Computed values

* 4H-SiC crystal grown at 1700 °C (anion share 1) with Al incorporated at 10^18.35 cm⁻³: HSE06 defect energies in mass action log10 of the holes per cm³ 17.30, log10 of the compensating charge per cm³ 12.72, supersaturation -0.955 eV